First-principles data

Calculations on a surface W atom (bonded to 10 W, and to N and Ta of the adsorbate; 0.1 Å above the adsorbate-free surface's top heavy atom) beside reacted Ta(NMe2)5 (split into C8H24N4Ta (on W) and C2H6N (on W)) on uncovered (110) face of tungsten (surface concentration Γ = 0.88 nm⁻²) with RPBE ΔSCF on r²SCAN+rVV10 geometries (remark: its lab check passed, but had no case like this; other products may be lower) yield a core-level W 4f7/2 binding energy (from the Fermi level, calibrated to one measured line) of 31.17 eV and a core-level W 4f7/2 binding-energy shift (relative to the substrate's own line) of -0.22 eV.

Calculations on the reaction O-H* + SiMe3Cl + NH3 → O-SiMe3* + NH3·HCl (first ligand exchange) on α-cristobalite SiO2(101) with 4.9 single silanols per nm² (1.63 nm² cell) with ωB97M-V//r²SCAN+rVV10 (remark: r2SCAN+rVV10 missed its lab check on barriers; a higher saddle may lie on the way; the saddle covers only a later part of the step) yield an activation barrier (from the start of the path) of 1.06 eV, a transition-state energy (relative to the separated reactants) of -0.49 eV and a reverse barrier (from the adsorbed products) of 1.18 eV.